| crystal | case | functional | newly formed Si–Br bond distance in the product state [Å] |
|---|---|---|---|
| Si(100)-(2×1), with one H on each dimer atom | etch step (*Si)2(*SiH)Si• + Br2(g) → (*Si)2(*SiH)SiBr + Br(g) (the dangling bond taking Br from Br2), 1.18 nm² cell | r2SCAN+rVV10 | 2.25 |